Calculated properties

compound & method & energy relative to the initial configuration [eV] \\
\hline
Si: silicon with 1 O and 3 H added, in charge state −1, structure 296ca3 & r2SCAN & -0.95 \\
HfO2: polar orthorhombic HfO2 with 1 Al added, and 1 Hf and 2 O removed, in charge state +1, structure 73240c & PBEsol & 0.05 \\